Calculated properties

Calculations on ordered ReS0.5Se1.5 (space group P-1) with r2SCAN+D3(BJ) yield a formation energy per atom of -0.55 eV atom⁻¹.
With PBEsol+D3, we obtain for SrAsO3 (space group C2/m) (remark: doubtful) an electron effective mass m* of 0.27 m_0.
Calculations on the (100) surface of NiZn13 (space group C2/m) (10.4 Å film) with HISS (remark: doubtful: it includes the strain energy of another functional's geometry) yield a γ_surf of 0.96 J/m².
Calculations on a neutral Mg interstitial in Mg2Au (space group Pnma) (24-atom cell) with PBEsol yield an electronic density of states near the Fermi level (within about 0.4 eV) of 0.305 states/eV per atom.
Calculations on the point defect O_i[0] in Ga5N4As (space group R3m) (30-atom supercell, elemental reference states) with r²SCAN (remark: doubtful: a reported test of magnetic order or of stability may not show what is said of it) yield a defect formation energy of -1.33 eV.
With HSE06, we obtain for As substituting for O (next to 4 Al) in MgAl2O4 (space group Cmcm) (1 in 40) a substitution energy of 10.91 eV.
With rev-vdW-DF2, we obtain for a neutral Ag vacancy in MgPd2Ag (space group P4/mmm) (32-atom cell, from the pure elements) (remark: doubtful: it includes the strain energy of another functional's geometry) a defect formation energy of 1.56 eV.
Calculations on Ti3CoZn2 (space group P4/mmm) with r²SCAN yield a mean atomic volume of 14.4 Å^3/atom.
Calculations on the (001) LaCrS3 surface (space group Pnma) (19.4 Å thick) with PBEsol+U yield a magnetic moment per atom of 0.60 μB/atom.
Calculations on a two-dimensional structure of PbMn2I6 (space group C2/m) (layer count 2) with r2SCAN+D3(BJ) yield an IP of 6.10 eV.
Calculations on Cu2HgSiSeTe3 (space group Cm) with HSE06 yield a formation energy per atom of -0.28 eV atom⁻¹.
Calculations on the point defect Au_Pt in a sheet of PtPdTe3S (on 1 of 4 sublattice sites) with HSE06 yield an electronic density of states near the Fermi level (within about 0.4 eV) of 0.324 states/eV per atom.